Simulation summary

At the optB88-vdW//rev-vdW-DF2 level, COOH adsorbed on Mo(321) (remark: the same calculation in rev-vdW-DF2 missed its lab check) shows a formation energy (against H2O(g), CH4(g) and H2(g)) of 0.31 eV.

According to rev-vdW-DF2//r2SCAN+rVV10, the reaction O-H* + NbF5 → O-NbF4* + HF (first ligand exchange) on α-cristobalite SiO2(101) with 4.9 single silanols per nm² (1.63 nm² cell) (remark: r2SCAN+rVV10 missed its lab check on barriers) has an activation barrier (from the adsorbed state) of 0.63 eV, a transition-state energy (relative to the separated reactants) of -0.43 eV, a reverse barrier (from the adsorbed products) of 0.48 eV and an overall barrier (largest rise from any state to a later one, desorption included) of 1.08 eV.

At the DD-PBE0 level, a-In-Ga-Zn-O (In:Ga:Zn = 1:2:1) containing an F_i defect (at a site where it rests at charge -1 as a fluoride ion, with F bonded to Ga at 2.11 Å, Zn at 2.12 Å, Ga at 2.34 Å, In at 2.49 Å, Fermi level at the conduction band minimum, against ½F2) (remark: a learned potential made the glass; not checked against measurements; one site in one model) shows a formation energy (charge -1) of -3.47 eV.

At the dielectric-dependent range-separated hybrid r2SCAN level, Be-for-B substitution in a suspended h-BN monolayer (remark: such values missed their lab check) shows a transition level above valence band (0/-1) of 2.39 eV and a transition level relative to the vacuum level (0/-1) of -5.46 eV.

At the PBEsol + Boltzmann transport with a constant mean free path level, Ca3Ir4Si4 in I-43m, cubic (r2SCAN lattice parameters and atomic positions) (remark: not checked against measurements) shows a transverse orbital magnetoresistance Δρ/ρ (averaged over three axes, with field times mean free path at 100 T nm) of 2.4 %, a transverse orbital magnetoresistance Δρ/ρ (averaged over three axes, with field times mean free path at 1000 T nm) of 64 %, a longitudinal orbital magnetoresistance Δρ/ρ (averaged over three axes, with field times mean free path at 100 T nm) of 1.5 % and a longitudinal orbital magnetoresistance Δρ/ρ (averaged over three axes, with field times mean free path at 1000 T nm) of 32 %.

At the B2GP-PLYP-D3(BJ)//ωB97X-D3(BJ) level, the gas-phase dissociative ionization e⁻ + AlH2(OtBu) → AlH(OtBu) + H⁺ + 2 e⁻ (remark: not checked against measurements) shows a thermochemical threshold energy at 0 K of 17.07 eV.

At the transition-state theory on RPBE//r2SCAN+rVV10 level, the reaction SiH4(g) → SiH3* + H* (dissociative adsorption) at facing atoms of two dimer rows (bare Si and bare Si) on clean silicon (001) surface with a 2×1 reconstruction (surface supercell of 2.36 nm²) (remark: r2SCAN+rVV10 missed its lab check on barriers; a state with two lone dangling bonds may have a lower, spin-polarized form) shows a log10 of the rate of crossing the barrier in s⁻¹ (from the gas at 1 Torr, per free site, 400 °C) of -0.1, a log10 of the rate of crossing the barrier in s⁻¹ (from the gas at 1 Torr, per free site, 600 °C) of 0.6, a log10 of the rate of crossing the barrier in s⁻¹ (from the gas at 1 Torr, per free site, 800 °C) of 1.0 and a log10 of the rate of crossing the barrier in s⁻¹ (from the gas at 1 Torr, per free site, 1000 °C) of 1.3.

According to r2SCAN ΔSCF on r2SCAN+rVV10 geometries, a surface O atom (bonded to 2 Hf, and to C of the adsorbate; 0.5 Å below the adsorbate-free surface's top heavy atom) beside intact adsorbed hexafluoroacetylacetone (enol) on (-111)-oriented monoclinic HfO2 after surface hydroxylation (2.3 × 10¹⁴ terminal and 2.3 × 10¹⁴ bridging OH groups/cm²) (areal coverage of 0.76 per square nanometer) (remark: its lab check passed, but had no case like this; at best metastable, as a reacted form is lower; a bond of the surface opens) has a core-level O 1s binding energy (from the vacuum level of the adsorbate-free surface, calibrated to one measured line) of 537.06 eV, a core-level O 1s binding-energy shift (relative to the substrate's own line) of 1.85 eV, an initial-state part of the O 1s shift (relative to the substrate's own line) of 1.09 eV and a final-state (screening) part of the O 1s shift (relative to the substrate's own line) of 0.76 eV.